Calculated properties

At the harmonic transition-state theory on RPBE//rev-vdW-DF2 level, CH3CO* → CH3C* + O* on Ir(111) shows a log10 of the forward rate constant in s⁻¹ (200 °C) of -4.3, a log10 of the forward rate constant in s⁻¹ (300 °C) of -1.3, a log10 of the forward rate constant in s⁻¹ (400 °C) of 0.7 and a log10 of the backward rate constant in s⁻¹ (300 °C, per site at unit coverages) of -1.2.
According to harmonic transition-state theory on r2SCAN+rVV10//rev-vdW-DF2, the CH3CH(a) → CH2CH(a) + H(a) step on the C49-TiSi2(021) slab terminated by Si (bulk cell with a < c < b) (remark: the same calculation in rev-vdW-DF2 missed its lab check on barriers) has a log10 of the forward rate constant in s⁻¹ (200 °C) of 7.3, a log10 of the forward rate constant in s⁻¹ (300 °C) of 8.2, a log10 of the forward rate constant in s⁻¹ (400 °C) of 8.9 and a log10 of the backward rate constant in s⁻¹ (300 °C, per site at unit coverages) of 5.8.
At the harmonic transition-state theory on rev-vdW-DF2 level, the reaction CH2N* → CH2* + N* on Si-terminated Mo3Si(110) (remark: this method missed its lab check on barriers) shows a log10 of the forward rate constant in s⁻¹ (200 °C) of -1.6, a log10 of the forward rate constant in s⁻¹ (300 °C) of 1.1, a log10 of the forward rate constant in s⁻¹ (400 °C) of 2.9 and a log10 of the backward rate constant in s⁻¹ (300 °C, per site at unit coverages) of 3.6.
According to harmonic transition-state theory on optB88-vdW//rev-vdW-DF2, the surface reaction cyclo[C(CH3)CH2CH2CH2CH2CH](ads) → cyclo[C(CH3)CH2CH2CH2CHCH](ads) + H(ads) on Mo(110) (remark: the same calculation in rev-vdW-DF2 missed its lab check on barriers) has a log10 of the forward rate constant in s⁻¹ (200 °C) of 12.3, a log10 of the forward rate constant in s⁻¹ (300 °C) of 12.5, a log10 of the forward rate constant in s⁻¹ (400 °C) of 12.6, a log10 of the backward rate constant in s⁻¹ (300 °C, per site at unit coverages) of 6.9 and a log10 of the reaction probability per collision from the gas (300 °C) of 0.0.